Simulation summary

Calculations on tetragonal GdNi<sub>2</sub>As<sub>2</sub> in I4/mmm with r2SCAN yield a Gd 5d PDOS at E<sub>F</sub> (states/eV/Gd atom) of 0.33, a Gd 4f PDOS at E<sub>F</sub> (states/eV/Gd atom) of 0.064, a Ni 3d PDOS at E<sub>F</sub> (states/eV/Ni atom) of 0.40, an As 4s PDOS at E<sub>F</sub> (states/eV/As atom) of 0.023 and an As 4p PDOS at E<sub>F</sub> (states/eV/As atom) of 0.19. Calculations on tetragonal Sr<sub>2</sub>Pt<sub>4</sub>Sn<sub>3</sub>As in P-4m2 with r2SCAN yield a Sr 4d PDOS at E<sub>F</sub> (states/eV/Sr atom) of 0.38, a Pt 5d PDOS at E<sub>F</sub> (states/eV/Pt atom) of 0.29, a Sn 5s PDOS at E<sub>F</sub> (states/eV/Sn atom) of 0.060, a Sn 5p PDOS at E<sub>F</sub> (states/eV/Sn atom) of 0.51, an As 4s PDOS at E<sub>F</sub> (states/eV/As atom) of 0.046 and an As 4p PDOS at E<sub>F</sub> (states/eV/As atom) of 0.25. Calculations on rhombohedral MgTiNi<sub>2</sub>Sn<sub>2</sub> in R3m with r2SCAN yield a Ti 3d PDOS at E<sub>F</sub> (states/eV/Ti atom) of 1.22, a Ni 3d PDOS at E<sub>F</sub> (states/eV/Ni atom) of 0.49, a Sn 5s PDOS at E<sub>F</sub> (states/eV/Sn atom) of 0.029 and a Sn 5p PDOS at E<sub>F</sub> (states/eV/Sn atom) of 0.70. With r2SCAN, we obtain for orthorhombic Ti<sub>6</sub>Ru<sub>5</sub>Ga in Immm a Ti 3d PDOS at E<sub>F</sub> (states/eV/Ti atom) of 0.42, a Ru 4d PDOS at E<sub>F</sub> (states/eV/Ru atom) of 0.12, a Ga 4s PDOS at E<sub>F</sub> (states/eV/Ga atom) of 0.004 and a Ga 4p PDOS at E<sub>F</sub> (states/eV/Ga atom) of 0.091.